First-principles data

bare (-111) surface of monoclinic ZrO<sub>2</sub>, surface Zr atom (bonded to 6 O, and to Cl of the adsorbate; 1.3 Å below the adsorbate-free surface's top heavy atom; one of 2 alike) beside intact adsorbed MoOCl4, areal coverage of 0.75 per square nanometer
functional: PBEsol ΔSCF on r²SCAN+rVV10 geometries
remark: its lab check passed, but had no case like this; partly dissociated, with a bond stretched by over 18%; its calibration, in a metal, may not carry over; less sure for a transition metal in a compound
core-level Zr 3d5/2 binding energy (from the vacuum level of the adsorbate-free surface, calibrated to one measured line): 186.41 eV

polar Pca2₁ HfO<sub>2</sub> containing Ho on 12.5% of cation sites together with compensating O-site vacancies on 3.12% of O sites, mechanically free, single SQS configuration Hf<sub>28</sub>Ho<sub>4</sub>O<sub>62</sub>, uniform polarization flip, spacer layers turn polar and polar layers turn into spacers
functional: PBEsol
remark: not checked against measurements
switching barrier: 47.2 meV per formula unit
energy of the reversed state relative to the start, with the dopants left in place: 40.7 meV per formula unit
spontaneous polarization (half the charge switched along c): 42.8 μC/cm²